Calculated properties

Formula & Space group & Functional & Remark & E$_{mix}$ (ref. Nb$_{2}$TaW$_{6}$ and Nb$_{2}$TaMo$_{6}$, both C2/m) [meV atom⁻¹] \\
\hline
Nb$_{2}$TaMo$_{3}$W$_{3}$ & Cm, no. 8 & r2SCAN+D3(BJ) & doubtful: it includes the strain energy of another functional's geometry & -1.406 \\
Nb2TaMo2W4 & C2/m & r2SCAN+D3(BJ) & doubtful: it includes the strain energy of another functional's geometry & -0.214 \\